At the ωB97M-V//r2SCAN+rVV10 level, SiMe3(NMe2) adsorbed on α-cristobalite SiO2(101) with 4.9 Si-CH3 per nm² (0.61 intact molecules per nm²) (remark: not checked against measurements) shows an adsorption energy (negative if bound) of -0.49 eV.

At the rev-vdW-DF2//r2SCAN+rVV10 level, HNMe2 adsorbed on fluorinated monoclinic ZrO2(-111), with 18.0 F per nm² (0.75 intact molecules per nm²) (remark: not checked against measurements; the surface is metastable, as it has a lower form; a bond of the surface opens) shows an adsorption energy (negative if bound) of -1.18 eV.

At the RPA+rSE@PBEsol//r2SCAN+rVV10 level, TiCl4 adsorbed on bare Cu2O(111) (coverage 0.81 per nm², intact) (remark: not checked against measurements; probably bound too strongly, as single excitations are large; distant slab atoms move, so it may depend on the cell's size; the surface is metastable, as it has a lower form) shows an adsorption energy (negative if bound) of -5.82 eV.

According to r2SCAN+rVV10//rev-vdW-DF2, Br adatom on Si-terminated TaSi2(10-12) (remark: the same calculation in rev-vdW-DF2 missed its lab check) has an adsorption energy E_ads (negative = bound) of -3.28 eV and an energy of formation from HBr(g) and H2(g) of -1.59 eV.

At the HSE06-D3//r2SCAN+rVV10 level, H2 adsorbed on Ge(100)-(2×1), with one H on each dimer atom (coverage 0.78 per nm², intact) (remark: not checked against measurements) shows an adsorption energy (negative if bound) of -0.09 eV.

According to r2SCAN+rVV10//rev-vdW-DF2, H2O on W(110) (remark: the same calculation in rev-vdW-DF2 missed its lab check) has an adsorption energy E_ads (negative = bound) of -0.86 eV.

According to ωB97M-V//r2SCAN+rVV10, NH adsorbed on β-Si3N4(0001) with 6.0 NH2 and 6.0 NH per nm² (0.67 intact molecules per nm²) (remark: not checked against measurements; at best metastable, as a reacted form is lower in r2SCAN+rVV10) has an adsorption energy (negative if bound) of -1.24 eV.

At the r2SCAN+rVV10 level, imidazole adsorbed on Ru(0001), with a full layer of H in fcc hollows (0.99 intact molecules per nm²) (remark: not checked against measurements) shows an adsorption energy (negative if bound) of -0.53 eV.

At the rev-vdW-DF2 level, Hacac adsorbed on Sc/Si-terminated ScSi(010) (axes c < a < b) (Hacac: acetylacetone (enol)) (remark: this method missed its lab check; the program warned about an electronic state) shows an adsorption energy E_ads (negative = bound) of -2.75 eV and a ΔE_f (vs. CH4(g), H2O(g), H2(g)) of 2.54 eV.

According to r2SCAN+rVV10, aniline adsorbed on Si(111), with one CH3 on each top Si atom (0.87 intact molecules per nm²) (remark: not checked against measurements) has an adsorption energy (negative if bound) of -0.44 eV.

According to vdW-DF2, pyridine adsorbed on TiN(111), with a full layer of O in the places of the next N, and H on one O in three (1.08 intact molecules per nm²) (remark: not checked against measurements; an idealized termination) has an adsorption energy (negative if bound) of -0.72 eV.

At the RPBE//rev-vdW-DF2 level, Al(CH2CHCH2)I2 on Al/Ir-terminated IrAl(110) (remark: the same calculation in rev-vdW-DF2 missed its lab check) shows an adsorption energy E_ads (negative = bound) of -1.94 eV and an energy of formation from Al(s), CH4(g), HI(g) and H2(g) of -0.12 eV.